Calculated properties

According to PBEsol, N on S's site next to O on S's site in 2H-MoS2 (P63/mmc) (2H polytype, at the measured lattice, charge -1, C3v symmetry) has a mean distance from N to 3 Mo neighbours (for the defect's N) of 2.015 Å and a mean distance from O to 3 Mo neighbours (for the defect's O) of 2.076 Å.